Computed values

Q: What does PBEsol ΔSCF on r²SCAN+rVV10 geometries give for a surface O atom (bonded to H and Hf, and to Si of the adsorbate; donating an H bond to O; 0.2 Å above the adsorbate-free surface's top heavy atom) beside intact adsorbed SiI4 on monoclinic HfO2(-111) hydroxylated to 2.3 bridged and 2.3 terminal OH groups/nm² (coverage 0.76 per nm²) (remark: its lab check passed, but had no case like this; partly dissociated, with a bond stretched by over 18%; at best metastable, as a reacted form is lower)?
A: The binding energy E_b of the oxygen 1s level with respect to the vacuum level of the surface without adsorbates (calibrated to one measured line) is 537.66 eV and the E_B(O 1s) − E_B(substrate O 1s) is 2.32 eV.